Computed values

| Formula | Symmetry | Case | Theory | Largest spin moment on one atom [μB] | measured |
|---|---|---|---|---|---|
| Li3V2CrO6 | C2/m | - | PBE+U | 2.900 | - |
| YCo2NiO6 | Cmcm | - | r2SCAN | 2.600 | - |
| copper selenate (CuSeO₄) | Cmcm | - | RPBE | 0.589 | CuSeO4 (Pnma): ordered moment = 0.9 μB (for Cu, 7.2 K) |
| Zn₂TiMnO₆ | P4/mmm | in the unit cell of Cd₂TiMnO₆ | PBE | 2.646 | - |